Calculated properties

crystal, case, theory, remark, "reverse barrier height Eb,rev [eV]"
otherwise adsorbate-free Ge(001)-(2×1), "reaction CH3* → CH2* + H* (decomposition of an adsorbed fragment; the group's H moves to a surface Ge atom that is three or more bonds from its site) at the two atoms of one dimer (Ge-CH3 and Ge-H), 2.56 nm² surface cell", rev-vdW-DF2//r²SCAN+rVV10, "r2SCAN+rVV10 missed its lab check on barriers; a lower path may exist; may be too high, as neighbouring dimers tilt alike at a saddle; other bonds change too", 1.82